DFT results

We ran r2SCAN+SOC on a B atom occupying a C lattice site in C1 N1 Zr2 (No. 166) (1 in 8) and found that its electronic DOS in a window of about ±0.4 eV centered on the Fermi energy is 0.254 states/eV per atom. We ran PBE on Ag2 Li2 Sc1 (No. 12) and found that its electronic DOS in a window of about ±0.4 eV centered on the Fermi energy is 0.458 states/eV per atom. We ran LDA on Li1 Pd3 Pt6 (No. 6) and found that its electronic DOS in a window of about ±0.4 eV centered on the Fermi energy is 1.169 states/eV per atom. When ordered Sn$_{0.75}$Ge$_{0.25}$ (No. 9) is calculated with PBEsol, the electronic DOS in a window of about ±0.4 eV centered on the Fermi energy is 0.285 states/eV per atom and the mixing enthalpy (reference states: Sn and Ge, both in space group Ia-3) is 9.408 meV/atom. We ran PW91 on ordered Ta$_{0.5}$Nb$_{0.5}$Al$_3$ (No. 123) and found that its electronic DOS in a window of about ±0.4 eV centered on the Fermi energy is 0.169 states/eV per atom. We ran PBEsol on Ba6 Bi1 Li1 N2 (No. 187) (remark: doubtful) and found that its electronic DOS in a window of about ±0.4 eV centered on the Fermi energy is 0.607 states/eV per atom. We ran PBE on Ca1 Cd4 Sb4 Sr1 (No. 12) and found that its electronic DOS in a window of about ±0.4 eV centered on the Fermi energy is 0.048 states/eV per atom. When WC-type TaN is calculated with LDA, the electronic DOS in a window of about ±0.4 eV centered on the Fermi energy is 0.064 states/eV per atom. We ran r2SCAN+rVV10 on ordered Ta$_{0.25}$Nb$_{0.75}$N (No. 42) and found that its electronic DOS in a window of about ±0.4 eV centered on the Fermi energy is 0.084 states/eV per atom. We ran PBE on a neutral vacant Sb site in skutterudite EuOs$_4$Sb$_{12}$ (34-atom cell) (remark: doubtful) and found that its electronic DOS in a window of about ±0.4 eV centered on the Fermi energy is 0.486 states/eV per atom and its electron spin polarization in an energy window around E$_F$ is 35.91 %. When ordered WGe$_{0.75}$Si$_{1.25}$ (No. 38) is calculated with PBEsol, the electronic DOS in a window of about ±0.4 eV centered on the Fermi energy is 0.188 states/eV per atom. When Mo substituting for Ti in Ti2CN (R-3m) (1 in 14) is calculated with PBEsol, the electronic DOS in a window of about ±0.4 eV centered on the Fermi energy is 0.310 states/eV per atom. We ran LDA on NiAl (R-3m) and found that its electronic DOS in a window of about ±0.4 eV centered on the Fermi energy is 0.493 states/eV per atom. When a Sb atom occupying a Ta lattice site in β-Ta$_2$N (16.7% Sb) is calculated with r2SCAN, the electronic DOS in a window of about ±0.4 eV centered on the Fermi energy is 0.320 states/eV per atom. When S substituting for C in rock-salt VC (Fm-3m) (1 in 16) is calculated with r2SCAN, the electronic DOS in a window of about ±0.4 eV centered on the Fermi energy is 0.479 states/eV per atom. When a N atom occupying a S lattice site (site 4 of 4) in Mo3 Nb1 S8 (No. 44) (6.25% N) is calculated with GFN1-xTB (tight binding) (remark: doubtful: the average over energy may be far from the value at the Fermi level itself, and can even change the other way), the electronic DOS in a window of about ±0.4 eV centered on the Fermi energy is 0.314 states/eV per atom. When a neutral O interstitial in rock-salt InN (Fm-3m) (32-atom cell) is calculated with PBEsol, the electronic DOS in a window of about ±0.4 eV centered on the Fermi energy is 0.017 states/eV per atom. We ran PBE on neutral O in an interstitial position in ordered Sn$_{0.5}$Ge$_{0.25}$Si$_{0.25}$ (No. 160) (28-atom cell) and found that its electronic DOS in a window of about ±0.4 eV centered on the Fermi energy is 0.191 states/eV per atom. When Ta6NiZn (Pm-3) is calculated with optB88-vdW (remark: doubtful), the electronic DOS in a window of about ±0.4 eV centered on the Fermi energy is 1.060 states/eV per atom. When Bi1 In1 (No. 129) is calculated with TPSS, the electronic DOS in a window of about ±0.4 eV centered on the Fermi energy is 0.398 states/eV per atom. We ran optB88-vdW on a Nb atom occupying a Hf lattice site in Hf1 S3 Se1 Ta1 (No. 156) (1 in 4) and found that its electronic DOS in a window of about ±0.4 eV centered on the Fermi energy is 0.402 states/eV per atom. We ran LDA on a Ga atom occupying a Si lattice site (site 1 of 5) in ordered TiGe$_{0.25}$Si$_{1.75}$ (No. 5) (4.76% Ga) and found that its electronic DOS in a window of about ±0.4 eV centered on the Fermi energy is 0.369 states/eV per atom. When a neutral Mo-on-Ge antisite defect (next to 5 Ge and 5 Mo) in Ge6 Mo2 W1 (No. 12) (27-atom cell) is calculated with PBEsol, the electronic DOS in a window of about ±0.4 eV centered on the Fermi energy is 0.348 states/eV per atom. We ran r2SCAN on a Bi atom occupying a Ge lattice site in Ge1 Ir1 Pd1 (No. 129) (1 in 8) and found that its electronic DOS in a window of about ±0.4 eV centered on the Fermi energy is 0.626 states/eV per atom.